Q: What does transition-state theory with Eckart tunneling on r2SCAN-D4//ωB97X-D3(BJ) give for the ligand redistribution SiF4(g) + SiH2Cl2(g) → SiHF3(g) + SiHCl2F(g) (remark: not checked against measurements)?
A: The log10 of the bimolecular rate constant in cm³/(molecule·s) at 100 °C (high-pressure limit) is -36.8, the log10 of the bimolecular rate constant in cm³/(molecule·s) at 200 °C (high-pressure limit) is -32.0, the log10 of the bimolecular rate constant in cm³/(molecule·s) at 300 °C (high-pressure limit) is -28.8 and the log10 of the bimolecular rate constant in cm³/(molecule·s) at 400 °C (high-pressure limit) is -26.6.

Task: estimate the transition-state theory with Eckart tunneling on ωB97M-V//ωB97X-D3(BJ) result for the protonolysis reaction Ga(C2H5)2(CH3O)(g) + CH3OH(g) → Ga(C2H5)(CH3O)2(g) + C2H6(g) (remark: this method missed its lab check on rates).
Answer: log10 of the bimolecular rate constant in cm³/(molecule·s) at 100 °C (high-pressure limit) -21.4, log10 of the bimolecular rate constant in cm³/(molecule·s) at 200 °C (high-pressure limit) -20.1, log10 of the bimolecular rate constant in cm³/(molecule·s) at 300 °C (high-pressure limit) -19.2 and log10 of the bimolecular rate constant in cm³/(molecule·s) at 400 °C (high-pressure limit) -18.4

Task: estimate the transition-state theory with Eckart tunneling on ωB97M-V//ωB97X-D3(BJ) result for the silyl-transfer reaction Co(CH2CHCH2)(CO)3 + SiHCl3 → Co(SiCl3)(CO)3 + CH3CHCH2 in the gas phase (remark: not checked against measurements; part of the path wasn't followed, so the barrier may be higher).
Answer: log10 of the bimolecular rate constant in cm³/(molecule·s) at 100 °C (high-pressure limit) -24.4, log10 of the bimolecular rate constant in cm³/(molecule·s) at 200 °C (high-pressure limit) -22.5, log10 of the bimolecular rate constant in cm³/(molecule·s) at 300 °C (high-pressure limit) -21.1 and log10 of the bimolecular rate constant in cm³/(molecule·s) at 400 °C (high-pressure limit) -20.2

Task: estimate the transition-state theory with Eckart tunneling on CCSD(T)//ωB97X-D3(BJ) result for the gas-phase insertion SiH(CH3)3 + SiF2 → CH3Si(CH3)2SiHF2 (remark: the same calculation in ωB97M-V missed its lab check on rates; may be far slower at low pressure).
Answer: log10 of the bimolecular rate constant in cm³/(molecule·s) at 100 °C (high-pressure limit) -28.1, log10 of the bimolecular rate constant in cm³/(molecule·s) at 200 °C (high-pressure limit) -25.1, log10 of the bimolecular rate constant in cm³/(molecule·s) at 300 °C (high-pressure limit) -23.2 and log10 of the bimolecular rate constant in cm³/(molecule·s) at 400 °C (high-pressure limit) -21.8